Mo5Ta3 [Immm, No. 71] by r2SCAN => atomic volume 16.4 Å³ per atom
Nowotny–Juza lithium zinc arsenide by r2SCAN => atomic volume 17.2 Å³ per atom